Computed values

W3VS7Te (P3m1), Te(S)[0] defect (site 2 of 7), vs. pure elements, 36 atoms/cell by r2SCAN+D3(BJ)-ATM => defect formation enthalpy ΔHf 1.47 eV
antiperovskite Co3PdN, Co(Pd)[0] defect, vs. pure elements, 35 atoms/cell by GGA-PBEsol => defect formation enthalpy ΔHf 0.23 eV
Ba3ScFe2O9 (P-3m1), Va(O)[0] defect (next to 1 Fe), vs. pure elements, 30 atoms/cell by OFR2 (remark: doubtful: it includes the strain energy of another functional's geometry) => defect formation enthalpy ΔHf 1.68 eV
Sr3Rh2Zn (R-3c), Sr(i)[0] defect, vs. pure elements, 24 atoms/cell by r²SCAN => defect formation enthalpy ΔHf 1.63 eV